We ran PBE on anti-CdI2-type Ta₂C and found that its lowest optical phonon at the zone centre (negative if imaginary) is 123.9 cm⁻¹.